r2SCAN meta-GGA run on MgTaPt6 (Fm-3m) finished: B0 = 251 GPa
r2SCAN, against HSE06's band edges run on P4SiSnZn2 (#82), interstitial H atom (H(i)) finished: donor depth below Ec = 0.66 eV, depth ΔE of the deepest defect level from the closer of Ec and Ev = 0.66 eV, EA − EV = 1.29 eV, ΔE_form(H_i, q = +1) at the VBM = 0.68 eV
r2SCAN+rVV10 run on N3YZr2 (110) (#139) finished: surface energy = 1.60 J/m2
r2SCAN meta-GGA run on Cu2MgSe4Si (#121) finished: calculated density = 4.69 g/cm^3, energy relative to the most stable decomposition products = 15 meV atom⁻¹, crystal binding energy relative to isolated atoms = 3.68 eV per atom; vs expt.: Cu2MgSe4Si (phase not stated): density = 4.676 g/cm³ (single crystal, orthorhombic, calculated from X-ray cell)
RPBE run on CoMnN2 (11-20) (#160), slab: large finished: DFT-RPBE adsorption energy E_ads of O = 0.744 eV
GW (G0W0@r2SCAN) run on Ga2Te3 (Cc), start: r²SCAN finished: calculated bandgap energy = 1.59 eV; vs expt.: Ga2Te3 (F-43m): band gap = 1.1 eV (298 K)
r2SCAN meta-GGA run on WC-type niobium nitride, interstitial B atom (B(i)) finished: binding energy of an extra boron atom to the host lattice = -4.06 eV, relaxation volume of one B interstitial = 5.8 Å³, change in total magnetic moment of the cell on adding one B atom = 0.00 Bohr magnetons
r2SCAN meta-GGA run on Ni5RhIn3Pb3 (Pmm2) finished: enthalpy of formation = -0.10 eV per atom
r2SCAN meta-GGA run on La5Pb3 (#193) finished: magnetization M = 0.37 μB per atom
r2SCAN meta-GGA run on Pd13Se2 (11-2) (#2) finished: surface energy = 1.19 J/m2
DFT-LDA run on As3Te4 (R-3m) finished: shear modulus = 19 GPa, Young's modulus = 51 GPa
r2SCAN meta-GGA run on Pd3Sb (Pmmn), (001) surface finished: surface energy = 0.90 J/m2
r2SCAN meta-GGA run on La3N2Sb (010) (#59) finished: surface energy = 0.75 J/m2
r2SCAN meta-GGA run on AlBSc3 (110) (#221) finished: surface energy = 1.52 J/m2
HSE06 hybrid DFT run on Na2O3P (#12) finished: calculated lowest direct bandgap = 6.69 eV
G0W0@r2SCAN run on AgAlMg2S4 (#31) finished: calculated G₀W₀ gap = 4.32 eV
r2SCAN+U run on Sr2GeO4 (strontium orthogermanate) (#139) finished: V/N = 13.0 Å3/atom
r2SCAN+rVV10 run on BPS4 (I222) finished: calculated density = 2.17 g/cm^3, energy relative to the most stable decomposition products = 13 meV atom⁻¹, crystal binding energy relative to isolated atoms = 4.03 eV per atom; vs expt.: density = 1.98 g/cm³ (α, orthorhombic, experimental, not X-ray)
r2SCAN meta-GGA run on CrSe6Ta3 (#182) finished: max. atomic moment = 3.19 Bohr magnetons, Js = 0.18 T, abs(P(EF)) = 82 %, energy by which FM order is favored over the best competing order = 28 meV per magnetic atom
r2SCAN meta-GGA run on Ca2Ga3 (120) (#43) finished: surface energy = 0.86 J/m2
r2SCAN, against HSE06's band edges run on monoclinic zirconia (#14), Sc on the Zr site (Sc(Zr)) finished: donor depth below Ec = 4.33 eV, EA − EV = 0.88 eV, depth ΔE of the deepest defect level from the closer of Ec and Ev = 0.88 eV, defect-related photoluminescence (PL) peak energy = 3.41 eV, classical capture barrier height in the configuration coordinate diagram = 2.82 eV
HSEsol run on Al7As8BiGa8P8 (#1) finished: enthalpy of formation = -0.45 eV per atom
r2SCAN meta-GGA run on thortveitite-type scandium pyrogermanate finished: V/N = 12.5 Å3/atom
HSE06 hybrid DFT run on SrHfO3 (strontium hafnate) (#62) finished: enthalpy of formation = -3.46 eV per atom; vs expt.: formation enthalpy = -426.26 kcal/mol (298 K)
r2SCAN meta-GGA run on Al2Fe3Nb (#12) finished: magnetization M = 0.00 μB per atom
r2SCAN+rVV10 run on ZnGa2SiAs4 (I-42m), (102) surface finished: ionization potential (IP) = 5.22 eV
r2SCAN meta-GGA run on Bi5O12Pt2 (#12) finished: V/N = 14.5 Å3/atom
the study of doping limits (r2SCAN+rVV10, against HSE06's band edges) run on HgZn3Te4 (I-42m) finished: p-type pinning energy relative to the VBM = -0.52 eV, depth of the n-type pinning level below the bottom of the conduction band = 0.438 eV
HSE06 hybrid DFT run on Ag2S2O7 (silver pyrosulfate) (#2) finished: calculated bandgap energy = 4.49 eV
G0W0@r2SCAN run on BGa3N4 (#8) finished: calculated G₀W₀ gap = 3.99 eV
r2SCAN meta-GGA run on C5Hf5Nb (#12) finished: shear modulus = 161 GPa, Young's modulus = 390 GPa
r2SCAN+rVV10 run on CsInSe3Zn (150) (#63) finished: surface energy = 0.36 J/m2